DFT results

- Sr<sub>4</sub>Pd<sub>3</sub>AuZn<sub>4</sub> [Pm]: r²SCAN+D3(BJ) formation energy -0.6 eV/atom
- epsilon-indium(II) selenide, Ni at the In position (Ni<sub>In</sub>) (site 2 of 2), on 1 of 16 sublattice sites: r²SCAN+D3(BJ) cell parameter a 4.024 Å, c-axis length 16.46 Å, average nearest-neighbor distance at the 4-coordinate dopant site 2.381 Å, volumetric strain based on volume per atom -2.385 %
- AuAg<sub>4</sub>Al(100) surface [Cmmm], 7.8 Å thick: DFT-r2SCAN surface formation energy 1.1 J/m2
- Ta<sub>3</sub>V<sub>3</sub>Rh<sub>2</sub>(10-10) surface [R32], 8.0 Å thick: DFT-HSE06 computed E<sub>g</sub> 0.0 eV
- Nb<sub>4</sub>CoNi<sub>5</sub>Al<sub>2</sub> [Amm2]: optB88-vdW (remark: doubtful: it includes the strain energy of another functional's geometry) mixing energy relative to Nb<sub>2</sub>Co<sub>3</sub>Al and Nb<sub>2</sub>Ni<sub>3</sub>Al in the P63/mmc structure -3.869 meV/atom
- ThCr2Si2-type TbFe2Ge2 [I4/mmm], (100) surface, 4.0 Å film: DFT-PBEsol surface formation energy 1.7 J/m2
- AuSn<sub>4</sub>Sb [C2/c]: DFT-HSE06 computed E<sub>g</sub> 0.0 eV
- CrIr(100) surface [Cmmm], 8.6 Å thick: DFT-r2SCAN (remark: doubtful) nearest-neighbor distance averaged over all atoms 2.539 Å, vertical distance between the film's topmost and bottommost nuclei 8.487 Å, minimum nearest-neighbour distance 2.503 Å
- Fe<sub>2</sub>CrMn [Immm]: DFT-PBEsol bulk elastic modulus 248 GPa
- geikielite (magnesium titanium trioxide) [R-3], Y at the Ti position (Y<sub>Ti</sub>), on 1 of 8 sublattice sites: DFT-r2SCAN cell parameter a 5.119 Å, c-axis length 13.90 Å, average nearest-neighbor distance at the 6-coordinate dopant site 2.223 Å, volumetric strain based on volume per atom 2.751 %
- In<sub>3</sub>Al<sub>2</sub>N<sub>3</sub>P<sub>2</sub>(010) surface [Cm], 7.2 Å thick: DFT-r2SCAN nearest-neighbor distance averaged over all atoms 2.037 Å, vertical distance between the film's topmost and bottommost nuclei 6.909 Å, minimum nearest-neighbour distance 1.790 Å
- AlB<sub>2</sub>P<sub>2</sub>As(100) surface [I-4m2], 5.2 Å thick: DFT-r2SCAN (remark: doubtful: the cell's symmetry or starting geometry may have kept it from a lower structure) surface formation energy 1.3 J/m2
- Ca<sub>3</sub>Ru<sub>4</sub>Ge<sub>4</sub> [I-43m], Si at the Ge position (Si<sub>Ge</sub>), on 1 of 12 sublattice sites: DFT-HSE06 DOS near E<sub>F</sub> (about ±0.4 eV) 0.356 states/eV per atom
- VMo<sub>2</sub>NbSe<sub>8</sub> [P-6m2], P at the Se position (P<sub>Se</sub>) (site 4 of 4), on 1 of 24 sublattice sites: DFT-r2SCAN (remark: doubtful: it includes the strain energy of another functional's geometry) energy of substitution 1.4 eV
- AuO(110) surface [I4<sub>1</sub>/a], 7.2 Å thick: DFT-HSE06 computed E<sub>g</sub> 0.3 eV
- FeAl<sub>3</sub>Si<sub>2</sub> [I4cm], neutral missing Fe atom (v<sub>Fe</sub>), supercell of 24 atoms: DFT-r2SCAN mean outward relaxation of the nearest neighbours around the defect -0.013 Å, maximum atomic displacement in the host lattice 0.319 Å